{"compound": "the gas-phase dissociative electron attachment e⁻ + FeCl(CO) → Fe(CO) + Cl⁻", "method": "CCSD(T)//ωB97X-D3(BJ)", "remark": "not checked against measurements; a ground state's spin is unsure", "minimum energy thermochemically required for the reaction at 0 K [eV]": 1.41}
{"compound": "gas-phase dissociative electron attachment e⁻ + AlMe → Al + CH3⁻", "method": "ωB97M-V//ωB97X-D3(BJ)", "remark": "not checked against measurements", "minimum energy thermochemically required for the reaction at 0 K [eV]": 3.07}
{"compound": "dipolar dissociation (DD) channel e⁻ + IrO2Br → O⁻ + [IrOBr]⁺ + e⁻ (gas phase)", "method": "B2GP-PLYP-D3(BJ)//ωB97X-D3(BJ)", "remark": "not checked against measurements; spin-contaminated", "minimum energy thermochemically required for the reaction at 0 K [eV]": 13.76}
{"compound": "dipolar dissociation (DD) channel e⁻ + GaHCl → Cl⁻ + [GaH]⁺ + e⁻ (gas phase)", "method": "r²SCAN-D4//ωB97X-D3(BJ)", "remark": "not checked against measurements", "minimum energy thermochemically required for the reaction at 0 K [eV]": 7.96}
{"compound": "gas-phase ion-pair formation e⁻ + B(OMe)2 → B(OMe)⁺ + OCH3⁻ + e⁻", "method": "B2GP-PLYP-D3(BJ)//ωB97X-D3(BJ)", "remark": "not checked against measurements", "minimum energy thermochemically required for the reaction at 0 K [eV]": 11.01}
{"compound": "gas-phase ion-pair formation e⁻ + SiI(NMe2)3 → SiI(NMe2)2⁺ + NMe2⁻ + e⁻", "method": "B2GP-PLYP-D3(BJ)//ωB97X-D3(BJ)", "remark": "not checked against measurements", "minimum energy thermochemically required for the reaction at 0 K [eV]": 9.30}
{"compound": "the gas-phase dissociative ionization e⁻ + HfCl4(NMe3) → HfCl3(NMe3)⁺ + Cl + 2 e⁻", "method": "ωB97M-V//ωB97X-D3(BJ)", "remark": "not checked against measurements", "minimum energy thermochemically required for the reaction at 0 K [eV]": 10.49}
{"compound": "capture of a free electron by vapor-phase Si(SiH3)F with dissociation to SiF⁻ + SiH3", "method": "CCSD(T)//ωB97X-D3(BJ)", "remark": "not checked against measurements", "minimum energy thermochemically required for the reaction at 0 K [eV]": 1.56}